At the PBE+D3(BJ) level, WMo3S8 in Pmm2 shows a harmonic average of the effective mass of holes over crystal directions of 0.698 m0.

At the DFT-PBEsol level, TaNbC2 in R-3m (+1.5% uniaxial strain along [0001]) shows a lowest q = 0 optical phonon frequency ν_opt (minus sign if imaginary) of 98.50 1/cm.